r2SCAN meta-GGA gives Ir<sub>2</sub>Mg<sub>2</sub>Si<sub>3</sub> [C2/m] a bulk modulus B of 144 GPa.
r2SCAN+rVV10 gives H<sub>3</sub>SI [R3m] an electron band mass of 0.70 m_e.
r2SCAN+U predicts that YFe2O4 [P-1] has a density of states effective mass for electrons of 22 m_e, an effective density of states for electrons at T = 300 K of 2.6e+21 cm^-3, a ΔE to next CB (same spin) of 0.12 eV, a hole eff. mass of 28 m_e, a hole DOS effective mass of 19 m_e and an effective density of states in the valence band at 300 K of 2.1e+21 cm^-3.
r2SCAN meta-GGA predicts that SrLa3MgAlO8 [Amm2] has an Al–O nearest-neighbor distance of 1.85 Å, a Mg–O nearest-neighbor distance of 1.98 Å, a La–O nearest-neighbor distance of 2.34 Å and a Sr–O nearest-neighbor distance of 2.47 Å.